Computed values

In vacancy near the Al2O3/As-terminated In0.5Ga0.5As(001) interface, d = 8.4 Å from interface 2 into In0.5Ga0.5As, bottom As-terminated (001) face of In0.5Ga0.5As facing Al2O3, 4-fold As coordination
functional: HISS
remark: one site in one model; shallow levels aren't counted; the defect moves or rebonds away from this site
stable charge with the Fermi level at the VBM of In0.5Ga0.5As: 3 e
stable charge with the Fermi level at the CBM of In0.5Ga0.5As: -3 e